Calculated properties

Eu4KF10 in I4/m, no. 87 by r2SCAN => distance between the nearest europium and fluorine atoms 2.45 Å, distance between the nearest potassium and fluorine atoms 2.64 Å
MgTaPd6 in P4/mmm by r2SCAN => nearest-neighbour Pd–Pd distance 2.73 Å, distance between the nearest tantalum and palladium atoms 2.74 Å, distance between the nearest magnesium and palladium atoms 2.79 Å
SnAuCa2 in Fm-3m, no. 225 by r2SCAN => distance between the nearest calcium and gold atoms 3.23 Å, distance between the nearest calcium and tin atoms 3.23 Å
MgBa2B2S6 in R-3m, no. 166 by r2SCAN => distance between the nearest boron and sulfur atoms 1.82 Å, distance between the nearest magnesium and sulfur atoms 2.59 Å, distance between the nearest barium and sulfur atoms 3.30 Å
IrBaAsF in P4/nmm, no. 129 by r2SCAN => distance between the nearest iridium and arsenic atoms 2.47 Å, distance between the nearest barium and fluorine atoms 2.62 Å
Sn2BiSb in R-3m by r2SCAN+rVV10 => distance between the nearest tin and antimony atoms 3.06 Å, distance between the nearest tin and bismuth atoms 3.13 Å
In4IrRh2 in R-3m, no. 166 by r2SCAN => distance between the nearest rhodium and indium atoms 2.71 Å, distance between the nearest iridium and indium atoms 2.80 Å
Na2CuPS4 in I-4 by r2SCAN => distance between the nearest phosphorus and sulfur atoms 2.06 Å, distance between the nearest copper and sulfur atoms 2.29 Å, distance between the nearest sodium and sulfur atoms 2.73 Å
Ca2CN2Cl2 in C2/m, no. 12 by r2SCAN => distance between the nearest carbon and nitrogen atoms 1.23 Å, distance between the nearest calcium and nitrogen atoms 2.45 Å, distance between the nearest calcium and chlorine atoms 2.86 Å
SnBaO3 in P2_1/c, no. 14 by r2SCAN => distance between the nearest tin and oxygen atoms 1.99 Å, distance between the nearest barium and oxygen atoms 2.58 Å
Cs2Se4S in P-1 by r2SCAN+rVV10 => distance between the nearest selenium and sulfur atoms 2.25 Å, nearest-neighbour Se–Se distance 2.34 Å, distance between the nearest cesium and selenium atoms 3.56 Å
FeYPoO6 in P-31c, no. 163 by r2SCAN+U => distance between the nearest iron and oxygen atoms 2.03 Å, distance between the nearest polonium and oxygen atoms 2.04 Å, distance between the nearest yttrium and oxygen atoms 2.31 Å